Simulation summary

Q: What does DFT (r2SCAN) give for Ir2Y5 in No. 15?
A: The net magnetic moment μ is 0.00 μ_B/atom.

Task: estimate the DFT (r2SCAN) result for Au7Pt3 in No. 12.
Answer: net magnetic moment μ 0.00 μ_B/atom